aqueous deprotonation step [Co(C10H13N2O8)(H2O)]⁻ → [Co(C10H12N2O8)(H2O)]²⁻ + H⁺, ligand, in any protonation state: ethylenediaminetetraacetate by PBE0-D3(BJ)/SMD//B3LYP-D4 with 12 explicit outer waters (remark: the same calculation in ωB97M-V/SMD missed its lab check; the method's mean absolute error on like measurements is 2.2 log units) => negative base-10 logarithm of the acid dissociation constant at 25 °C 1.2
loss of H⁺ from [Pt(C3H4N2)(H2O)3]²⁺ to form [Pt(C3H4N2)(OH)(H2O)2]⁺ in aqueous solution, ligand, in any protonation state: imidazole by ωB97M-V/SMD//B3LYP-D4 with 12 explicit outer waters plus a DLPNO-CCSD(T) correction found without them (remark: the same calculation in ωB97M-V/SMD missed its lab check; the method's mean absolute error on like measurements is 1.9 log units) => negative base-10 logarithm of the acid dissociation constant at 25 °C -0.2
loss of H⁺ from [Mg(C6H5O2)(H2O)4]⁺ to give [Mg(C6H4O2)(H2O)4] in water, ligand, in any protonation state: catecholate by ωB97M-V/C-PCM//B3LYP-D4 with no outer waters and a literature proton hydration energy (remark: the same calculation in ωB97M-V/SMD missed its lab check) => negative base-10 logarithm of the acid dissociation constant at 25 °C 8.4
loss of H⁺ from [La(C3H3O4)(H2O)8]²⁺ to form [La(C3H2O4)(H2O)8]⁺ in aqueous solution, ligand, in any protonation state: malonate by PBE0-D3(BJ)/SMD//B3LYP-D4 with no outer waters and a literature proton hydration energy (remark: the same calculation in ωB97M-V/SMD missed its lab check; the method's mean absolute error on like measurements is 4.1 log units) => negative base-10 logarithm of the acid dissociation constant at 25 °C 4.4
loss of H⁺ from [Mn(C6H5N3)(H2O)5]²⁺ to form [Mn(C6H4N3)(H2O)5]⁺ in aqueous solution, ligand, in any protonation state: benzotriazole by PBE0-D3(BJ)/SMD//B3LYP-D4 with 12 explicit outer waters (remark: the same calculation in ωB97M-V/SMD missed its lab check; the method's mean absolute error on like measurements is 2.2 log units) => negative base-10 logarithm of the acid dissociation constant at 25 °C 5.0
acid dissociation [WO(H2PO4)2(OH)2(H2O)] ⇌ [WO2(H2PO4)2(OH)(H2O)]⁻ + H⁺ in water, ligand, in any protonation state: phosphate by ωB97M-V/SMD//B3LYP-D4 with 12 explicit outer waters (remark: this method missed its lab check; the method's mean absolute error on like measurements is 1.6 log units) => negative base-10 logarithm of the acid dissociation constant at 25 °C 1.4, standard free energy of reaction (ΔG°_r, 25 °C) 8.1 kJ mol⁻¹
acid dissociation [Hf(C2H4NO2)2(OH)2(H2O)] ⇌ [Hf(C2H4NO2)2(OH)3]⁻ + H⁺ in water, ligand, in any protonation state: glycinate by PBE0-D3(BJ)/SMD//B3LYP-D4 with 12 explicit outer waters (remark: the same calculation in ωB97M-V/SMD missed its lab check; the method's mean absolute error on like measurements is 2.2 log units) => negative base-10 logarithm of the acid dissociation constant at 25 °C 5.9
acid dissociation [Cd(C2O4)(H2O)4] ⇌ [Cd(C2O4)(OH)(H2O)2]⁻ + H2O + H⁺ in aqueous solution, ligand, in any protonation state: oxalate by DLPNO-CCSD(T)/CBS//B3LYP-D4 plus ωB97M-V/SMD solvation with no outer waters and a literature proton hydration energy (remark: the same calculation in ωB97M-V/SMD missed its lab check; the method's mean absolute error on like measurements is 4.4 log units) => negative base-10 logarithm of the acid dissociation constant at 25 °C 10.7
acid dissociation [WO2(C2HO4)(C2H2O4)(OH)(H2O)] ⇌ [WO2(C2HO4)(C2O4)(H2O)]⁻ + H2O + H⁺ in aqueous solution, ligand, in any protonation state: oxalate by PBE0-D3(BJ)/SMD//B3LYP-D4 with no outer waters and a literature proton hydration energy (remark: the same calculation in ωB97M-V/SMD missed its lab check; the method's mean absolute error on like measurements is 4.1 log units) => negative base-10 logarithm of the acid dissociation constant at 25 °C -8.3
aqueous ionization of [Pt(C3H3O4)(H2O)3]⁺ to [Pt(C3H2O4)(H2O)2] and H⁺ accompanied by H2O loss, ligand, in any protonation state: malonate by PBE0-D3(BJ)/SMD//B3LYP-D4 with 12 explicit outer waters (remark: the same calculation in ωB97M-V/SMD missed its lab check; the method's mean absolute error on like measurements is 2.2 log units) => negative base-10 logarithm of the acid dissociation constant at 25 °C -2.2
the aqueous equilibrium [Sn(NH2OH)(H2O)4]²⁺ ⇌ [Sn(NH2OH)(OH)(H2O)2]⁺ + H2O + H⁺, ligand, in any protonation state: hydroxylamine by ωB97M-V/SMD//B3LYP-D4 with 12 explicit outer waters (remark: this method missed its lab check; the method's mean absolute error on like measurements is 1.6 log units) => negative base-10 logarithm of the acid dissociation constant at 25 °C 1.8, standard free energy of reaction (ΔG°_r, 25 °C) 10.2 kJ mol⁻¹
aqueous ionization of [Fe(C4H5O6)(H2O)4]⁺ to [Fe(C4H4O6)(H2O)3] and H⁺ accompanied by H2O loss, ligand, in any protonation state: L-tartrate by PBE0-D3(BJ)/SMD//B3LYP-D4 with 12 explicit outer waters (remark: the same calculation in ωB97M-V/SMD missed its lab check; the method's mean absolute error on like measurements is 2.2 log units) => negative base-10 logarithm of the acid dissociation constant at 25 °C -0.7
the aqueous equilibrium [Fe(C6H4O2)(H2O)4] ⇌ [Fe(C6H4O2)(OH)(H2O)2]⁻ + H2O + H⁺, ligand, in any protonation state: catecholate by r2SCAN-D4/SMD//B3LYP-D4 with 12 explicit outer waters (remark: the same calculation in ωB97M-V/SMD missed its lab check; the method's mean absolute error on like measurements is 2.6 log units) => negative base-10 logarithm of the acid dissociation constant at 25 °C 8.2
equilibrium [Ru(C2H7NO)(H2O)4]²⁺ + H2O ⇌ [Ru(C2H7NO)(OH)(H2O)4]⁺ + H⁺ in aqueous solution, ligand, in any protonation state: ethanolamine by ωB97M-V/SMD//B3LYP-D4 with 12 explicit outer waters plus a DLPNO-CCSD(T) correction found without them (remark: the same calculation in ωB97M-V/SMD missed its lab check; the method's mean absolute error on like measurements is 1.9 log units) => negative base-10 logarithm of the acid dissociation constant at 25 °C 11.5
equilibrium [Cd(C2H7NO)(H2O)4]²⁺ + H2O ⇌ [Cd(C2H7NO)(OH)(H2O)4]⁺ + H⁺ in aqueous solution, ligand, in any protonation state: ethanolamine by LC-ωPBE-D3(BJ)/SMD//B3LYP-D4 with no outer waters and a literature proton hydration energy (remark: the same calculation in ωB97M-V/SMD missed its lab check; the method's mean absolute error on like measurements is 4.1 log units) => negative base-10 logarithm of the acid dissociation constant at 25 °C 14.2
the aqueous equilibrium [Cr(H3SiO4)(H2O)5]²⁺ ⇌ [Cr(H3SiO4)(OH)(H2O)4]⁺ + H⁺, ligand, in any protonation state: silicate by ωB97M-V/C-PCM//B3LYP-D4 with no outer waters and a literature proton hydration energy (remark: the same calculation in ωB97M-V/SMD missed its lab check) => negative base-10 logarithm of the acid dissociation constant at 25 °C -5.4
aqueous equilibrium [MoO2(HPO4)(OH)(H2O)2]⁻ ⇌ [MoO3(HPO4)]²⁻ + 2 H2O + H⁺, ligand, in any protonation state: phosphate by ωB97M-V/SMD//B3LYP-D4 with 12 explicit outer waters plus a DLPNO-CCSD(T) correction found without them (remark: the same calculation in ωB97M-V/SMD missed its lab check; the method's mean absolute error on like measurements is 1.9 log units) => negative base-10 logarithm of the acid dissociation constant at 25 °C 3.4
the aqueous equilibrium [Co(C2H6O7P2)(H2O)4]⁺ ⇌ [Co(C2H5O7P2)(H2O)3] + H2O + H⁺, ligand, in any protonation state: 1-hydroxyethane-1,1-diphosphonate by ωB97M-V/SMD//B3LYP-D4 with 12 explicit outer waters (remark: this method missed its lab check; the method's mean absolute error on like measurements is 1.6 log units; a ligand is largely a radical, so the oxidation state is only formal) => negative base-10 logarithm of the acid dissociation constant at 25 °C 1.7, standard free energy of reaction (ΔG°_r, 25 °C) 9.8 kJ mol⁻¹
acid dissociation [Sn(SO4)(H2O)3] ⇌ [Sn(SO4)(OH)(H2O)2]⁻ + H⁺ in water, ligand, in any protonation state: sulfate by ωB97M-V/SMD//B3LYP-D4 with no outer waters and a literature proton hydration energy (remark: this method missed its lab check; the method's mean absolute error on like measurements is 4.1 log units) => negative base-10 logarithm of the acid dissociation constant at 25 °C 2.8, standard free energy of reaction (ΔG°_r, 25 °C) 16.0 kJ mol⁻¹
acid dissociation [Ta(C6H4O2)2(OH)(H2O)2] ⇌ [Ta(C6H4O2)2(OH)2]⁻ + H2O + H⁺ in aqueous solution, ligand, in any protonation state: catecholate by PBE0-D3(BJ)/SMD//B3LYP-D4 with 12 explicit outer waters (remark: the same calculation in ωB97M-V/SMD missed its lab check; the method's mean absolute error on like measurements is 2.2 log units) => negative base-10 logarithm of the acid dissociation constant at 25 °C -1.2
acid dissociation [Ba(C6H5O2)(H2O)8]⁺ ⇌ [Ba(C6H4O2)(H2O)6] + 2 H2O + H⁺ in water, ligand, in any protonation state: catecholate by PBE0-D3(BJ)/SMD//B3LYP-D4 with no outer waters and a literature proton hydration energy (remark: the same calculation in ωB97M-V/SMD missed its lab check; the method's mean absolute error on like measurements is 4.1 log units) => negative base-10 logarithm of the acid dissociation constant at 25 °C 11.7
acid dissociation [Ce(C6H5O7)(H2O)6] ⇌ [Ce(C6H5O7)(OH)(H2O)4]⁻ + H2O + H⁺ in aqueous solution, ligand, in any protonation state: citrate by r2SCAN-D4/SMD//B3LYP-D4 with no outer waters and a literature proton hydration energy (remark: the same calculation in ωB97M-V/SMD missed its lab check; the method's mean absolute error on like measurements is 4.0 log units; Ce's f orbital was held fixed, which can move it by several kJ/mol) => negative base-10 logarithm of the acid dissociation constant at 25 °C 11.1
reaction [Ge(H3SiO4)2(OH)2] + H2O ⇌ [Ge(H3SiO4)2(OH)3]⁻ + H⁺ in aqueous solution, ligand, in any protonation state: silicate by DLPNO-CCSD(T)/CBS//B3LYP-D4 plus ωB97M-V/SMD solvation with no outer waters and a literature proton hydration energy (remark: the same calculation in ωB97M-V/SMD missed its lab check; the method's mean absolute error on like measurements is 4.4 log units) => negative base-10 logarithm of the acid dissociation constant at 25 °C 10.2
loss of H⁺ from [Mn(C2H7O7P2)(H2O)4]⁺ to give [Mn(C2H6O7P2)(H2O)4] in water, ligand, in any protonation state: 1-hydroxyethane-1,1-diphosphonate by r2SCAN-D4/SMD//B3LYP-D4 with 12 explicit outer waters (remark: the same calculation in ωB97M-V/SMD missed its lab check; the method's mean absolute error on like measurements is 2.6 log units; a species often fell apart among outer waters) => negative base-10 logarithm of the acid dissociation constant at 25 °C -0.4